DFT results

PBEsol predicts that the band of the rock of CH3 bonded to N (mixed with the antisymmetric N-C stretch of CH3 bonded to N; the 3rd highest in wavenumber of 3 such; one mode per cell) at the reacting site after the step Zn-O-H* + Hf(NMe2)4 → Zn-O-Hf(NMe2)3* + HNMe2 (earlier: ZnMe2 binds at O-H and loses Me as CH4, then H2O replaces the grafted group's Me with OH, releasing CH4) on α-cristobalite SiO₂(101) surface with 4.9 single silanol groups per nm² (1.6 nm² cell) (remark: not checked against measurements; the product may have lower forms) has an IR intensity per cell from the dynamic dipole normal to the surface of 0.8 km/mol. r2SCAN predicts that interstitial As in Zn2SnO4 [P4122] has a minimum As–O interatomic distance in charge state +3 of 1.75 Å and a minimum As–O interatomic distance in charge state +1 of 1.84 Å. LAK on r²SCAN geometries predicts that an In atom (bonded to 6 O; 3.68 Å from the defect) at an O vacancy (charge +2; the missing O was bonded to 4 In; nearest metals In at 2.3 Å, In at 2.4 Å, In at 2.5 Å, In at 2.8 Å and Zn at 3.4 Å) in amorphous indium-zinc oxide (2:1 In:Zn) (remark: such values missed their lab check, which had only other elements; a learned potential made the glass) has a ¹¹⁵In nuclear quadrupole coupling constant (C_Q) of -265 MHz. r²SCAN+rVV10 gives the removal of one surface atom as InCl3(g) on initially bare In0.5Ga0.5As(110), after adsorbing 5.5 Cl per nm² (1.46 nm² cell) (remark: not checked against measurements; a rebuilt layer, which a real surface needn't reach; an upper bound; the alloy is an ordered stand-in) a ΔE_removal at the most favorable site found, with any ligands drawn from the surface of 3.36 eV. rev-vdW-DF2 gives carbon adatom on oxygen-precovered iridium (211) (5.5 × 10¹⁴ O atoms/cm²) (1.09 nm² cell) (remark: this method missed its lab check on clean surfaces) a reaction energy of formation from gaseous CH₄ and gaseous H₂ of 1.46 eV and an E_ads − E_ads(clean surface), positive if weaker of 0.19 eV. DD-r²SCAN gives Li on Ga's site next to a vacancy of O in beta-Ga2O3 [C2/m] (on the Ga site with 4 O neighbours at a mean 1.84 Å and the O site with 3 Ga neighbours at a mean 1.91 Å, net spin 1 μB at charge +1 and 0 μB at charge 0) a mass-weighted displacement ΔQ between charge states +1 and 0 of 2.54 amu^½ Å and a maximum atomic displacement between charge states +1 and 0 of 0.19 Å. DD-RSH-CAM predicts that a Ni interstitial defect (Niᵢ) in ordered In₀.₂₅Al₀.₇₅P [P-43m, #215] (an ordered alloy) (remark: a lower state may be missing; this method missed its lab check on levels) has a full width at half maximum of the emission band at 300 K for electron capture at charge +2 of 0.24 eV. PBE0-D3(BJ) on r²SCAN+rVV10 geometries predicts that the reaction Si-O + H2S → Si-SH + H-O of one molecule with one Si-O bond in a-SiOCN containing 11 at.% H (Si₄₀O₄₀N₁₈C₁₀H₁₄ cell) (at one 1.62 Å bond picked as typical, with the attacked Si bonded to 3 O and 1 N, and the leaving O to 2 Si at an angle of 120° to the bond) (remark: the same calculation in r2SCAN+rVV10 missed its lab check on reaction energies; the glass is a bond-switching model; the attacked bond doesn't fully break) has a ΔE_rxn (vs. free molecule + empty glass, negative = favourable) of 1.69 eV.